{"formula": "AgNiSbS3", "sg": "P2_12_12_1, no. 19", "case": "point defect Ni(Sb)", "xc": "r2SCAN with HSE06 band edges", "emission FWHM at 300 K for hole capture in charge state -1 [eV]": 0.21}
{"formula": "Bi3TaO7", "sg": "P-1, no. 2", "case": "point defect Sn(Bi), on the 2i (0.27, 0.54, 0.87) site", "xc": "r2SCAN with HSE06 band edges", "emission linewidth at 300 K for electron capture by the 0 charge state [eV]": 0.65}
{"formula": "K2AgSb", "sg": "Cmcm", "case": "Ni on Ag's site", "xc": "r2SCAN+rVV10 with HSE06 band edges", "emission linewidth at 300 K for electron capture by the +1 charge state [eV]": 0.24}
{"formula": "La2Ta3O8S2", "sg": "Pnnm, no. 58", "case": "point defect V(Ta), Wyckoff 4e, x = 0, y = 0, z = 0.29", "xc": "r2SCAN with HSE06 band edges", "remark": "Its formation energy is below zero at every Fermi level, so either the crystal takes up this defect in bulk, or a competing phase that would limit it isn't listed", "emission linewidth at 300 K for electron capture by the +1 charge state [eV]": 0.34}
{"formula": "Sr2VN3", "sg": "C2/c, no. 15", "case": "point defect Si(V)", "xc": "r2SCAN with HSE06 band edges", "remark": "further charges may be stable", "emission linewidth at 300 K for electron capture by the 0 charge state [eV]": 0.44}
{"formula": "CsCdAsSe3", "sg": "P2_1/c, no. 14", "case": "point defect F(Se), Wyckoff 4e, x = 0.21, y = 0.11, z = 0.47", "xc": "r2SCAN+rVV10 with HSE06 band edges", "remark": "further charges may be stable", "emission FWHM at 300 K for hole capture in charge state -1 [eV]": 0.45}
{"formula": "Y2OS2", "sg": "P21/c", "case": "S vacancy, site 4e at 0.42 0.22 0.47", "xc": "r2SCAN with HSE06 band edges", "remark": "further charges may be stable", "emission FWHM at 300 K for hole capture in charge state +1 [eV]": 0.45}
{"formula": "ordered WSe0.5S1.5", "sg": "Pm, no. 6", "case": "point defect H(i)", "xc": "r2SCAN+rVV10 with HSE06 band edges", "emission FWHM at 300 K for hole capture in charge state 0 [eV]": 0.17}
{"formula": "MgCdZn2Te4", "sg": "I-42m", "case": "Cd vacancy", "xc": "r2SCAN+rVV10 with HSE06 band edges", "emission linewidth at 300 K for electron capture by the -1 charge state [eV]": 0.29}
{"formula": "GeSe2", "sg": "Fdd2", "case": "V on Ge's site, site 16b at 0.12 0.14 -0.02", "xc": "r2SCAN+rVV10 with HSE06 band edges", "emission FWHM at 300 K for hole capture in charge state -1 [eV]": 0.31}
{"formula": "4H-AlN", "case": "point defect Ti(Al), Wyckoff position 2a (0, 0, 0)", "xc": "r2SCAN with HSE06 band edges", "emission FWHM at 300 K for hole capture in charge state 0 [eV]": 0.64}
{"formula": "Cu2BeSiSe4", "sg": "I-42m, no. 121", "case": "point defect P(Si)", "xc": "r2SCAN with HSE06 band edges", "emission FWHM at 300 K for hole capture in charge state -1 [eV]": 0.26}
{"formula": "GeSeS", "sg": "P2_1/c, no. 14", "case": "point defect Al(Ge)", "xc": "r2SCAN+rVV10 with HSE06 band edges", "remark": "further charges may be stable", "emission linewidth at 300 K for electron capture by the 0 charge state [eV]": 0.40}
{"formula": "cation-ordered wurtzite Zn3WN4", "case": "point defect O(N), Wyckoff position 2a (0, 0.83, 0.15)", "xc": "r2SCAN with HSE06 band edges", "emission FWHM at 300 K for hole capture in charge state 0 [eV]": 0.50}
{"formula": "BaSi6ON8", "sg": "Imm2", "case": "N vacancy, site 4c at 0.23 0 0.44", "xc": "r2SCAN with HSE06 band edges", "remark": "further charges may be stable", "emission FWHM at 300 K for hole capture in charge state 0 [eV]": 0.69}
{"formula": "CaTi2O5", "sg": "Pbam, no. 55", "case": "point defect La(Ca)", "xc": "r2SCAN with HSE06 band edges", "remark": "further charges may be stable; Its formation energy is below zero at every Fermi level, so either the crystal takes up this defect in bulk, or a competing phase that would limit it isn't listed", "emission FWHM at 300 K for hole capture in charge state 0 [eV]": 0.54}
{"formula": "ZnP2S6", "sg": "C2/c, no. 15", "case": "point defect In(Zn)", "xc": "r2SCAN with HSE06 band edges", "remark": "further charges may be stable", "emission FWHM at 300 K for hole capture in charge state -1 [eV]": 0.42}
{"formula": "orthorhombic LaLuO3", "case": "point defect Zr(La)", "xc": "r2SCAN with HSE06 band edges", "emission FWHM at 300 K for hole capture in charge state 0 [eV]": 0.67}
{"formula": "ordered Hf0.5Zr0.5O2", "sg": "P2_1, no. 4", "case": "point defect V(O), Wyckoff position 2a (0.43, 0.14, 0.37)", "xc": "r2SCAN with HSE06 band edges", "remark": "further charges may be stable", "emission FWHM at 300 K for hole capture in charge state +1 [eV]": 0.61}
{"formula": "tetragonal Ba2YTaO6", "case": "point defect V(Ba)", "xc": "r2SCAN with HSE06 band edges", "remark": "further charges may be stable", "emission linewidth at 300 K for electron capture by the -1 charge state [eV]": 0.68}
{"formula": "alpha-CaSiO3", "sg": "C2/c, no. 15", "case": "point defect V(Ca), Wyckoff position 4a (0, 0, 0)", "xc": "r2SCAN with HSE06 band edges", "remark": "further charges may be stable", "emission linewidth at 300 K for electron capture by the -1 charge state [eV]": 0.88}
{"formula": "orthorhombic Ba2SiO4", "sg": "Pnma", "case": "N on O's site, site 4c at 0.49 0.25 0.58", "xc": "HSE06 hybrid DFT", "emission linewidth at 300 K for electron capture by the 0 charge state [eV]": 0.70}
{"formula": "CaP", "sg": "P-62m", "case": "Si on P's site, site 2e at 0 0 0.3", "xc": "r2SCAN with HSE06 band edges", "emission FWHM at 300 K for hole capture in charge state -1 [eV]": 0.27}
{"formula": "Ruddlesden-Popper SrLa2Al2O7", "sg": "I4/mmm, no. 139", "case": "point defect N(O), Wyckoff 4e, x = 0, y = 0, z = 0.3", "xc": "r2SCAN with HSE06 band edges", "remark": "further charges may be stable", "emission linewidth at 300 K for electron capture by the 0 charge state [eV]": 0.60}